Calculated properties

* thermal ALD of TiSi2 on Si-terminated C54-TiSi2(111) from TiCpCl3, then Si2H6, doses: 10 Pa for 2 s then 100 Pa for 10 s, with 5 s purges: a mean-field microkinetic model on optB88-vdW//rev-vdW-DF2 (worse than guessing on published processes) (remark: this model missed its lab check; the model has no sink for the precursor's carbon, so any that stays limits growth; saturation is unsure, as dense layers rebuild the surface; no growth of TiSi2, with solid SiC favoured; that may be false, as this functional puts deposition too far uphill) net Si growth per cycle (100 °C) 0.00 atoms/nm², net Ti growth per cycle (100 °C) 0.00 atoms/nm², net Si growth per cycle (200 °C) 0.00 atoms/nm², net Ti growth per cycle (200 °C) 0.00 atoms/nm², net Si growth per cycle (300 °C) 0.00 atoms/nm², net Ti growth per cycle (300 °C) 0.00 atoms/nm²
* thermal-mode ALD of WSi2, step 1 W(CH3)6, step 2 SiH2I2, on the Si-terminated tetragonal WSi2(112) growth surface, doses: 10 Pa for 2 s then 100 Pa for 10 s, with 5 s purges: a mean-field microkinetic model on r2SCAN+rVV10//rev-vdW-DF2 (worse than guessing on published processes) (remark: this model missed its lab check; growth from the precursor alone may be false; the model has no sink for the precursor's carbon, so any that stays limits growth; some by-products' volatility is assumed; saturation is unsure, as dense layers rebuild the surface; no growth of WSi2, with solid C favoured; that may be false, as this functional puts deposition too far uphill; not yet steady) net Si growth per cycle (200 °C) 0.00 atoms/nm², net W growth per cycle (200 °C) 0.015 atoms/nm²
* thermal ALD of TaSi2 on Si-terminated TaSi2(10-12) from TaCp(CO)4, then SiCl4, then H2, doses: 10 Pa for 2 s then 100 Pa for 10 s then 100 Pa for 10 s, with 5 s purges: a mean-field microkinetic model on optB88-vdW//rev-vdW-DF2 (worse than guessing on published processes) (remark: this model missed its lab check; the model has no sink for the precursor's carbon, so any that stays limits growth; saturation is unsure, as dense layers rebuild the surface; no growth of TaSi2, with solid TaC favoured; that may be false, as this functional puts deposition too far uphill) net Si growth per cycle (200 °C) 0.00 atoms/nm², net Ta growth per cycle (200 °C) 0.00 atoms/nm², net Si growth per cycle (400 °C) -0.20 atoms/nm², net Ta growth per cycle (400 °C) -0.10 atoms/nm²